First-principles data

| Compound | Space group | Method | Electron effective mass [m_e] |
|---|---|---|---|
| ErSF | P4/nmm | r2SCAN meta-GGA | 0.38 |